Calculated properties

r2SCAN-L predicts that InAl7N2As6 in Pmm2 has a N(E) within ~0.4 eV of EF of 0.122 states/eV per atom. PBEsol gives Nb2ZrTaW4Si4 in Amm2 a N(E) within ~0.4 eV of EF of 0.699 states/eV per atom, a Hill-averaged shear modulus GH of 114.4 GPa, a Young's modulus (Voigt–Reuss–Hill average) of 295.3 GPa, a Poisson's ratio (Voigt–Reuss–Hill average) of 0.290, a vL (polycrystal) of 5.729 km/s and a polycrystalline transverse sound velocity of 3.114 km/s. LAK predicts that Au2Cu in Fmmm (I4mm order) has a N(E) within ~0.4 eV of EF of 0.267 states/eV per atom. PBEsol predicts that Ti6ZnSn in P4/mmm has a N(E) within ~0.4 eV of EF of 1.286 states/eV per atom.